LC-ωPBE-D3(BJ)/SMD//B3LYP-D4 gives the aqueous cleavage of the Hf-O bond of Hf(OH)3-OTi(OH)3 (a cluster model of doped or mixed HfO2) by acid hydrolysis with H3O⁺ (hydrolytic pathway, 1 M etchant, 3 added explicit waters) (remark: this method missed its lab check; includes the metal's uptake of water; the metal may hold too few waters; forms with a further bridge, which can be much lower, were left out) a Gibbs energy of the transition state relative to the separated reactants (Hf-O breaks, 25 °C) of -2.2 kJ/mol.
ωB97M-V/SMD//B3LYP-D4 predicts that the aqueous oxidation of the Si-H bond of SiH2(SiH3)-H (a cluster model of silicon) by H2SO5 (3 further explicit waters, etchant at 1 mol/L, its parts already together, one-step oxidation) (remark: this method missed its lab check; probably too high, as this functional overestimates saddles with a long O-O bond) has a Gibbs energy of the transition state relative to the separated reactants (Si-O forms, H-O forms, Si-H breaks, O-O breaks and H transfer, 25 °C) of 143.1 kJ/mol.
PBE0-D3(BJ)/SMD//B3LYP-D4 gives the aqueous cleavage of the Nb-N bond of NbO(OH)2-NHNbO(OH)2 (a cluster model of the oxidised surface of a nitride of Nb) by OH⁻ (3 further explicit waters, etchant at 1 mol/L, hydrolysis) (remark: this method missed its lab check; includes the metal's uptake of water; the metal may hold too few waters; forms with a further bridge, which can be much lower, were left out) a Gibbs energy of the transition state relative to the separated reactants (Nb-N breaks, 25 °C) of -69.7 kJ/mol and a Gibbs energy of the product complex relative to the separated reactants (25 °C) of -140.5 kJ/mol.